## Ir(111), with a quarter layer of O in fcc hollows (2×2), Br atom (bonded to Ir of the surface) of adsorbed atomic Br, coverage 0.98 per nm²
r2SCAN on r2SCAN+rVV10 geometries results
ground-state Bader charge of Br: -0.27 e
atoms-in-molecules (AIM) charge on Br with the core vacancy present and its charge counted: 0.12 e
adsorbate Bader electron gain in the core-hole state (overstates charge transfer): 0.61

## (0001) face of ruthenium with 25% of its hcp hollows filled by oxygen in a 2×2 superstructure, Br atom (in Br3Ti; bonded to Ti, and to 3 Ru of the surface) of reacted TiBr4 (split into Br3Ti (on O and Ru) and Br (on Ru)), coverage 0.99 per nm²
r2SCAN on r2SCAN+rVV10 geometries results
remark: other products may be lower
ground-state Bader charge of Br: -0.40 e
atoms-in-molecules (AIM) charge on Br with the core vacancy present and its charge counted: 0.01 e
adsorbate Bader electron gain in the core-hole state (overstates charge transfer): 0.70

## tungsten carbide (WC) (P-6m2), Br_i center, most stable site, Br takes a site of C and pushes that atom out, Br next to 6 W and 9 C, host C displaced off the lattice sites
DFT-r2SCAN results
Br Bader charge: -0.64 e
V_Bader(Br): 13.9 Å3